* LiBaP (P-6m2), Sc substituting for Ba, 1 in 8: GGA-PBEsol substitution energy 1.4 eV
* Ti2PdZn (F-43m, No. 216), Mn_Ti (next to 4 Pd and 4 Ti), 1 in 16: HSE substitution energy 0.2 eV
* AgInSeTe (R3m), As substituting for Te, 1 in 7: HSE substitution energy 1.0 eV
* TiAg2Al9 (P4/mmm, No. 123), Au_Ag, 1 in 8: PET-OMAD-S (machine-learned potential) substitution energy -0.7 eV